Computed values

r²SCAN+rVV10 run on NaNbMo3Se6S2 (P63/mmc) finished: bulk modulus = 39 GPa
r²SCAN+rVV10 run on (101)-oriented kesterite silver zinc tin sulfide surface finished: surface energy = 0.54 J/m2
r2SCAN meta-GGA run on thortveitite-type scandium pyrogermanate, neutral vacant O site finished: ΔM_tot per vacancy = 0.00 μB
r2SCAN meta-GGA run on (2-1-11)-oriented MoAlSi surface (P3212) finished: surface energy = 2.15 J/m2
HSE06 hybrid DFT run on Al3H4F5 (C2/c) finished: net magnetic moment μ = 0.00 Bohr magnetons per atom
r2SCAN meta-GGA run on SrCa2SiO5 (P21/c) finished: bulk modulus = 70 GPa
r2SCAN meta-GGA run on YSc3O6 (P21/m) finished: shear modulus G = 91 GPa, Young's modulus E = 235 GPa
r²SCAN+U run on CsCu3Co4Mn2O12 (P-1) (remark: the magnetic order is undecided) finished: largest local moment = 2.63 μB, saturation magnetization = 0.26 T, E(lowest non-FM order) − E(FM) = 0.0 meV per magnetic atom